Calculated properties

An isolated [110] nanowire with a diameter of 0.49 nm, made of CuAl₂ in I4/mcm (11 atoms per unit cell, composition Al₇Cu₄, T = 300 K, transport along the wire axis) was studied in RPBE on rescaled r2SCAN geometries (remark: not checked against measurements; partly reconstructed from the ideal cut), where its ballistic Landauer conductance equals 2.73 G₀, its area-normalized ballistic conductance equals 1.09 ×10¹⁵ S/m², its ballistic conductance per unit area relative to bulk equals 1.24 and its relative conductivity σ/σ_bulk (constant-τ approximation, same τ for both) equals 0.821. An isolated [110] nanowire with a diameter of 1.07 nm, made of RhSi in P2₁3 (46 atoms per unit cell, composition Rh₂₃Si₂₃, T = 300 K, transport along the wire axis) was studied in PBEsol on rescaled r2SCAN geometries (remark: not checked against measurements), where its ballistic Landauer conductance equals 1.66 G₀, its area-normalized ballistic conductance equals 0.145 ×10¹⁵ S/m², its ballistic conductance per unit area relative to bulk equals 1.44 and its relative conductivity σ/σ_bulk (constant-τ approximation, same τ for both) equals 0.696. A free-standing 1.74 nm diameter [100] nanowire of CoAl in Pm-3m (60 atoms per repeat, as Al30Co30, 300 K, current along the wire) was studied in RPBE on rescaled PBEsol geometries (remark: not checked against measurements; the k-mesh may miscount a channel; another spin state competes), where its ballistic Landauer conductance equals 16.8 G₀, its area-normalized ballistic conductance equals 0.526 ×10¹⁵ S/m², its ballistic conductance per unit area relative to bulk equals 1.13, its relative conductivity σ/σ_bulk (constant-τ approximation, same τ for both) equals 0.756 and its proportion of the ballistic conductance G_bal in the spin channel with the higher transmission equals 50 %. Within PBEsol on rescaled r2SCAN geometries, a free-standing 0.81 nm diameter [2-1-10] nanowire of Os in P63/mmc (10 atoms per repeat, 300 K, current along the wire) (remark: not checked against measurements; functionals differ widely on its moments; its moments gain little, and may vanish with more k-points) is found to have a ballistic electrical conductance for a chemical potential shift of -0.2 eV of 8.78 G₀, a ballistic electrical conductance for a chemical potential shift of -0.1 eV of 9.15 G₀, a ballistic electrical conductance for a chemical potential shift of +0.1 eV of 11.0 G₀ and a ballistic electrical conductance for a chemical potential shift of +0.2 eV of 11.5 G₀. Within RPBE on rescaled r2SCAN geometries, an isolated [110] nanowire with a diameter of 1.04 nm, made of Au in Fm3̄m (14-atom repeat unit, axial transport at 300 K) (remark: not checked against measurements) is found to have a ballistic electrical conductance for a chemical potential shift of -0.2 eV of 9.66 G₀, a ballistic electrical conductance for a chemical potential shift of -0.1 eV of 10.8 G₀, a ballistic electrical conductance for a chemical potential shift of +0.1 eV of 11.6 G₀ and a ballistic electrical conductance for a chemical potential shift of +0.2 eV of 12.0 G₀. An isolated [100] nanowire with a diameter of 0.76 nm, made of W in Im3̄m (9-atom repeat unit, axial transport at 300 K) was studied in PBEsol + non-self-consistent spin-orbit coupling on rescaled r2SCAN geometries (remark: not checked against measurements), where its ballistic Landauer conductance equals 11.3 G₀, its area-normalized ballistic conductance equals 1.96 ×10¹⁵ S/m², its ballistic conductance per unit area relative to bulk equals 2.20 and its relative conductivity σ/σ_bulk (constant-τ approximation, same τ for both) equals 1.63. An isolated [100] nanowire with a diameter of 0.43 nm, made of Ru₂Si in Pnma (6 atoms per unit cell, composition Ru₄Si₂, T = 300 K, transport along the wire axis) was studied in PBEsol on rescaled r2SCAN geometries (remark: not checked against measurements), where its ballistic electrical conductance for a chemical potential shift of -0.2 eV equals 2.98 G₀, its ballistic electrical conductance for a chemical potential shift of -0.1 eV equals 1.67 G₀, its ballistic electrical conductance for a chemical potential shift of +0.1 eV equals 1.52 G₀ and its ballistic electrical conductance for a chemical potential shift of +0.2 eV equals 1.63 G₀. An isolated [100] nanowire with a diameter of 0.74 nm, made of PtSi in Pnma (16 atoms per unit cell, composition Pt₈Si₈, T = 300 K, transport along the wire axis) was studied in PBEsol + non-self-consistent spin-orbit coupling on rescaled r2SCAN geometries (remark: not checked against measurements; partly reconstructed from the ideal cut), where its ballistic electrical conductance for a chemical potential shift of -0.2 eV equals 2.24 G₀, its ballistic electrical conductance for a chemical potential shift of -0.1 eV equals 1.62 G₀, its ballistic electrical conductance for a chemical potential shift of +0.1 eV equals 1.37 G₀ and its ballistic electrical conductance for a chemical potential shift of +0.2 eV equals 2.32 G₀.